formula & symmetry & case & theory & remark & result \\
\hline
YAl$_{3}$N$_{4}$ & Cm & La$_{Al}$ center, an ordered alloy, on the 2a site with 4 N neighbours at a mean 1.96 Å & r2SCAN & this charge state isn't settled & distance from the La atom to its nearest neighbour, N (charge +1) 2.30 Å; displacement of the La atom from the lattice site (charge +1) 0.09 Å \\
wurtzite indium nitride & P6$_{3}$mc & La$_{In}$ center & DD-RSH-CAM & - & distance from the La atom to its nearest neighbour, N (charge 0) 2.33 Å; displacement of the La atom from the lattice site (charge 0) 0.03 Å \\